Compound & Space group & Case & Theory & Remark & net μ_spin per cell [Bohr magnetons] & Maximum local spin moment [Bohr magnetons] \\
\hline
barium zirconate & I4/mcm & O-site N (NO) (site 2 of 2), 16.7% N substitution & r²SCAN & - & 1 & 0.583 \\
calcite-type sodium nitrate & - & N-site Si (SiN), 25% Si substitution & DFT-LDA & - & 1 & 0.174 \\
Sc₂AlN₃ & P3̄m1 & neutral missing Al atom (VAl), 24-atom supercell & GGA-PBEsol & doubtful & 0.333 & 0.037 \\
ordered Si₀.₂₅Ge₀.₇₅O₂ & Immm & neutral missing Ge atom (VGe) (site 1 of 2), 36-atom supercell & GGA-PBE & doubtful: the moment doesn't fit the electron count, so bands are partly filled on this k-mesh & 3.495 & 0.498 \\
InGa₂P₂As & Cm & neutral missing As atom (VAs), 36-atom supercell & DFT-LDA & doubtful & 0.001 & 0.000 \\
spinel cadmium gallate & Fd3̄m & neutral missing Ga atom (VGa), 28-atom supercell & GGA-PBEsol & - & 3 & 0.421 \\
2-manganese tetraphosphide & P1̄ & Mn-site Fe (FeMn), 25% Fe substitution & revPBE & - & 0.956 & 0.658 \\
ordered Ga₀.₂₅Al₀.₇₅N & Pm & Al-site Cd (CdAl) (site 1 of 3), 1-in-12 replacement & r²SCAN & - & 1 & 0.402 \\